First-principles data

tetragonal Pt2 Si1 [I4/mmm, tetragonal], freestanding (101) thin film (t = 0.66 nm), 6 atomic layers, both faces Pt-terminated and cut 0.82 Å above the next Si layer, 300 K, current along [1-1-1] by RPBE on rescaled r2SCAN geometries (remark: not checked against measurements) → ballistic conductance per width 4.15 G₀/nm, ballistic conductance per cross-sectional area 0.483 ×10¹⁵ S/m², ratio to the bulk's ballistic conductance per area 0.616, ratio to the bulk's conductivity (at the same constant relaxation time) 0.550
PtAl2 [Fm-3m], fluorite-type structure, under a constant hydrostatic tension of 2 GPa, in tension along [100], other stresses relaxed, stress and strain counted from the hydrostatic state by RPBE (remark: past the first instability in r2SCAN) → true tensile stress (at 10% tensile strain) 6.73 GPa, true tensile stress (at 12.5% tensile strain) 8.25 GPa, true tensile stress (at 15% tensile strain) 10.0 GPa, true tensile stress (at 17.5% tensile strain) 11.7 GPa, true tensile stress (at 20% tensile strain) 13.5 GPa, true tensile stress (at 22.5% tensile strain) 15.5 GPa